According to DFT-PBEsol, the (110) surface of Ag2In3Bi in Fmm2 (4.9 Å film) has a D(E) averaged from about 0.2 eV below to about 0.2 eV above EF of 0.428 states/eV per atom.

According to DFT-PBEsol, a (100) surface slab of SrPd2InSn (~9 Å thick, indexed on the ordered crystal's axes, outermost Sn replaced by Ge) has a D(E) averaged from about 0.2 eV below to about 0.2 eV above EF of 0.596 states/eV per atom.

At the DFT-r2SCAN level, the Co7Ni2 (10-10) surface in P-31m (11.0 Å thick film) shows a D(E) averaged from about 0.2 eV below to about 0.2 eV above EF of 0.934 states/eV per atom, an electron spin polarization in an energy window around EF of -69.25 % and a largest atomic spin magnetic moment of 2.072 Bohr magnetons.

According to r2SCAN+rVV10, the Zr2MoRh (110) surface in Fm-3m (9.2 Å thick film) has a D(E) averaged from about 0.2 eV below to about 0.2 eV above EF of 0.973 states/eV per atom.